PBE0-D3(BJ)//ωB97X-D3(BJ) run on the gas-phase ion-pair formation e⁻ + Zr(NH2)2(NMe2)2 → Zr(NH2)(NMe2)2⁺ + NH2⁻ + e⁻ (remark: not checked against measurements) finished: thermochemical reaction threshold ΔE(0 K) = 8.88 eV
PBE0-D3(BJ)//ωB97X-D3(BJ) run on gas-phase ion-pair formation e⁻ + HfMe(OMe) → Hf(OMe)⁺ + CH3⁻ + e⁻ (remark: not checked against measurements) finished: thermochemical reaction threshold ΔE(0 K) = 9.07 eV
LDA run on polar Pca2₁ Hf0.5Zr0.5O2 containing La on 6.25% of cation sites together with compensating O-site vacancies on 1.56% of O sites, film orientation (001), +2% biaxial strain, Hf15Zr15La2O63 simulation cell, one quasi-random structure (remark: not checked against measurements) finished: mean static relative permittivity at constant strain = 25.7, film k value (static, out-of-plane, fixed strain) = 26.3, average high-frequency dielectric constant ε_∞ = 5.28, long-axis (a) static dielectric constant, strain-clamped = 22.4, low-frequency dielectric constant along [010], clamped cell = 28.4, static dielectric tensor component ε_33 at fixed strain, with 3 along the polar axis c = 26.3
rev-vdW-DF2 + harmonic transition-state theory run on H out-diffusion at the Al/Ir-terminated IrAl(110) surface, the most weakly bound atom of an adsorbed layer of 9.8 H atoms/nm² (5 per cell), with the others left on the surface, from its most stable site 2.15 to 4.3 Å deep to that up to 2.15 Å deep, no tunneling (remark: not checked against measurements) finished: lg(k/s⁻¹) at 200 °C = 10.5, lg(k/s⁻¹) at 300 °C = 11.0, lg(k/s⁻¹) at 400 °C = 11.3
ωB97M-V//ωB97X-D3(BJ) run on SF4⁻ + Br dissociation channel of electron attachment to an isolated SF4Br molecule (remark: not checked against measurements; a species has a lower, rearranged form; the neutral has a lower form) finished: thermochemical reaction threshold ΔE(0 K) = -2.37 eV
r2SCAN+rVV10 with HSE06 band edges run on 2H-WSe2, Se-site H (H_Se) (remark: this method missed its lab check) finished: maximum stable charge state, q_max = 1 e, lowest stable net charge = -1 e
RPBE at r2SCAN's lattice run on bixbyite In2O3 in Ia-3, H-O pair (H_i–O_i), C1 geometry, q = +1 finished: smallest bond length r(H–O) at the defect centre (80-site cell, one-point Brillouin-zone sampling) = 1.038 Å, H···O distance from the defect's H to the nearest acceptor it faces (80-site supercell, single k-point) = 1.441 Å, bond length r(O–H) (2nd shortest at the defect centre, 80-site simulation cell, one k-point) = 1.441 Å
ωB97X-D3(BJ) run on gaseous ScMe2(OH)⁻, doublet, anion of: hydroxodimethylscandium finished: Hirshfeld atomic charge of Sc = 0.14 e, Hirshfeld fragment charge per coordinated methyl group = -0.40 e, hydroxo ligand Hirshfeld charge q(OH) = -0.35 e, Hirshfeld ρ_s(Sc) = 0.89, Hirshfeld spin population per CH3 ligand = 0.04, Hirshfeld spin density on the hydroxide ligand = 0.02
optB88-vdW//rev-vdW-DF2 run on CH3CH adsorbed on Si-terminated hexagonal MoSi2(10-11) (remark: the same calculation in rev-vdW-DF2 missed its lab check) finished: formation energy with CH4(g) and H2(g) as reference states = 0.96 eV
r2SCAN-D4//ωB97X-D3(BJ) run on gaseous HfCl4(py), name: tetrachloro(pyridine)hafnium (remark: not checked against measurements) finished: vertical ionisation energy (VIE) = 9.64 eV, adiabatic ionisation potential (AIP) = 9.28 eV, VEA = 1.11 eV, adiabatic electron affinity EA_ad = 1.61 eV, vertical photodetachment energy of the anion = 2.27 eV
r2SCAN + transition-state theory run on V_O in a-Ga-Zn-O (Ga:Zn = 1:2), independent structural model 2 with 156 atoms (remark: a learned potential made the glass; not checked against measurements; corrected for the glass's own relaxation) finished: activation energy of diffusion for the defect in the +2 charge state, 100–400 °C = 1.78 eV, log10 of the diffusion pre-exponential factor D_0 in cm²/s, charge state +2, 100 to 400 °C = -2.2
PBEsol ΔSCF on r2SCAN+rVV10 geometries run on clean Ru(0001), surface Ru atom (bonded to 9 Ru, and to Cl of the adsorbate; level with the adsorbate-free surface's top heavy atom; one of 6 alike) beside reacted Cl2 (split into 2 × Cl (on Ru)), adsorbed at an areal density of 0.99/nm² (remark: other products may be lower) finished: Ru 3d5/2 core-level binding energy relative to E_F (calibrated against one experimental peak) = 279.73 eV, Ru 3d5/2 core-level shift with respect to the substrate line = -0.27 eV